{"formula": "Mo/o-Hf₀.₅Zr₀.₅O₂/Mo stack in short circuit ((001)-oriented Pca2_1 film, (110)-oriented metal)", "case": "8 cation planes thick, ordered alloy, bcc Mo strained to fit the film, abrupt single-domain model, polarization counted from cubic fluorite, with Mg in place of all the outermost cations and 1 O removed for each outermost cation at its top interface, polarized away from the top interface, at the interface that the polarization points toward", "xc": "r2SCAN+rVV10", "remark": "not checked against measurements; the film became distorted at an interface; the film reconstructed here", "number of contacts per unit area between film O and electrode Mo atoms [per nm²]": 11.4, "minimum O(film)–Mo(electrode) interatomic distance d_min [Å]": 2.11, "average O–Mo contact length (O in the film, Mo in the electrode) [Å]": 2.17, "number of contacts per unit area between film Hf and electrode Mo atoms [per nm²]": 13.9, "minimum Hf(film)–Mo(electrode) interatomic distance d_min [Å]": 2.80, "average Hf–Mo contact length (Hf in the film, Mo in the electrode) [Å]": 3.31}